Simulation summary

At the a mean-field microkinetic model on rev-vdW-DF2 (worse than guessing on published processes) level, thermal atomic layer deposition of iridium on the Ir(111) surface with [Ir(C2H4)2(acac)] followed by HI and then H2 (doses: 10 Pa for 2 s then 100 Pa for 10 s then 100 Pa for 10 s, with 5 s purges, acac: acetylacetonate) (remark: this model missed its lab check; the model has no sink for the precursor's carbon, so any that stays limits growth; no growth of Ir, with solid C favoured; that may be false, as this functional puts deposition too far uphill; not yet steady) shows a net Ir growth per cycle (100 °C) of 0.024 atoms/nm².